Simulation summary

When an N atom (bonded to 2 N, and to Si of the surface) of intact adsorbed benzotriazole on bare, unpassivated NiSi(010) (space group No. 62, Pnma setting, b shortest) (surface coverage 0.89 nm⁻²) is calculated with r2SCAN+rVV10 (remark: the thin slab distorts; the surface is metastable, as it has a lower form), the length of the shortest nitrogen–nitrogen bond is 1.42 Å, the largest bonded N–N distance is 1.48 Å, the N–Si(surf) bond length is 1.85 Å and the vertical distance above the highest heavy atom of the adsorbate-free surface is 1.5 Å.